Computed values

crystal  symmetry  case  theory  D(E) averaged from about 0.2 eV below to about 0.2 eV above E$_{F}$ [states/eV per atom]
RuSn$_{2}$  I4/mcm, No. 140  +0.8% equibiaxial strain in (100)  r2SCAN-L  0.622